Calculated properties

orthorhombic AgPtCoSc (space group Pmmm, No. 47)
functional: hybrid DFT (HSE06)
remark: doubtful: the cell and its end members may not have kept one structure
mixing energy relative to ScPt₂Ag and ScCo₂Ag in the P4/mmm structure: -2.371 meV atom⁻¹